First-principles data

r2SCAN+rVV10 run on Zr3Se2Br6 (P-3m1) (remark: the magnetic order is undecided) finished: maximum local magnetic moment = 0.18 Bohr magnetons, saturation magnetisation μ_0M_s = 0.04 T, magnitude of the spin polarization at the Fermi level = 19 %, lowest energy among non-FM spin configurations, referenced to FM = 0.0 meV per magnetic atom